compound	space group	method	result
orthorhombic ZrCrGe2	Pbam, No. 55	r2SCAN meta-GGA	Cr–Ge nearest-neighbor distance 2.50 Å; minimum Ge–Ge interatomic distance 2.51 Å; Zr–Ge nearest-neighbor distance 2.78 Å
orthorhombic Zr2CoPt	Amm2, No. 38	r2SCAN meta-GGA	ρλ along the worst axis 25.5 ×10⁻¹⁶ Ω m²
Eu2Ge	Pnma	r2SCAN meta-GGA	saturation magnetisation μ_0M_s 1.82 T; spin polarization at the Fermi level 100 %
monoclinic Ag4In2Al	Cm, No. 8	r2SCAN meta-GGA	stiffness matrix element C11 99.7 GPa; stiffness matrix element C12 77.6 GPa; stiffness matrix element C13 59.1 GPa; stiffness matrix element C22 90.9 GPa; stiffness matrix element C23 60.4 GPa; stiffness matrix element C33 139 GPa